Simulation summary

Ta3Ga7Al2 in C2/m, monoclinic
functional: DFT (r2SCAN)
density: 9.65 g/cm³
energy above competing phases: 8 meV/atom
cohesive energy: 4.50 eV/atom
states at Fermi level: 0.15 per eV per atom

K2Ir3Ge2As in Cmcm, orthorhombic
functional: DFT (r2SCAN)
magnetic moment: 0.0 μB per atom